Computed values

Ti₃Au in contact with InAlAs₂(110)
functional: r2SCAN with HSE06 band edges
remark: this method failed its lab check
electron barrier: 0.39 eV
hole barrier: 0.97 eV